Simulation summary

Crystal	Symmetry	Case	Theory	Remark	Result
Sr2MgWO6	I4/m	(100) surface, 11.0 Å film	r2SCAN	-	mean distance to the nearest neighbour 2.007 Å; distance between the film's outermost nuclei 10.67 Å; shortest distance between two atoms 1.808 Å
alpha-tin monosulfide(010) slab	-	8.0 Å thick film	PBE	-	mean distance to the nearest neighbour 2.560 Å; distance between the film's outermost nuclei 5.926 Å; shortest distance between two atoms 2.519 Å
MoNbN₂	P3m1	-	PET-MAD-S 1.6 (machine-learned potential)	-	shear modulus (Hill average) 183.4 GPa; Young's modulus (Hill average) 446.1 GPa; elastic constant C11 454.3 GPa; elastic constant C12 151.0 GPa; elastic constant C13 143.7 GPa; elastic constant C33 581.4 GPa
TiCrC2	R-3m	(11-20) surface, 4.4 Å film	PBE	doubtful: it includes the strain energy of another functional's geometry	surface energy 2.87 J/m²
SnGeO4	Cmmm	neutral Sn-on-Ge antisite, 24-atom cell, from the pure elements	RPBE	doubtful: it includes the strain energy of another functional's geometry	defect formation energy 0.49 eV
TiZrC₂(010) slab	Pmmn	9.1 Å thick film	PBE	-	work function 4.14 eV
Ga₆N₃P₂As	P1	neutral missing Ga atom (site 5 of 6), 24 atoms per supercell, pure elements as reference	PET-OMAD-S (machine-learned potential)	-	defect formation energy 2.54 eV
Li2Fe2CS	P4mm	N substituting for C, 1 in 4	PBE	doubtful	density of states within about 0.4 eV of the Fermi level 0.421 states/eV per atom
rhombohedral bismuth ferrite	R3c	Ti-for-Fe substitution, 1/6 substitution	HSE06	-	calculated widest gap near the Fermi level 1.542 eV; calculated gap between filled and empty levels 0.481 eV; net spin moment of the cell 4 μB; largest spin moment on one atom 3.992 μB
Ga₃Te₂Se	-	neutral Ga-on-Te antisite defect (site 1 of 4) in a sheet, simulation box of 36 atoms	PBE+D4	doubtful	work function 4.60 eV
Ni3In2Sb2	-	(001) film, about 10 Å thick (on the ordered crystal's own axes), with Au for the outermost Ni	PW91	-	calculated band gap 0.00 eV
Al4P3Sb	R3m	(11-20) surface, 8.0 Å film	r2SCAN	-	electron affinity 4.30 eV
L12 Pd₃Fe(111) slab	-	4.5 Å thick film	PBE	-	density of states within about 0.2 eV of the Fermi level 1.055 states/eV per atom; spin polarisation near the Fermi level -59.14 %; largest spin moment on one atom 3.323 μB
rock-salt zirconium nitride(001) slab	Fm-3m	20.5 Å thick film	PET-OMAD-S (machine-learned potential)	-	surface energy 1.44 J/m²
TlCu₂Se₂(100) slab	I4/mmm	7.6 Å thick film	PBE	-	calculated band gap 0.00 eV
Sr2CuO3	Immm	(010) surface, 8.0 Å film	PBEsol	-	ionization potential 3.24 eV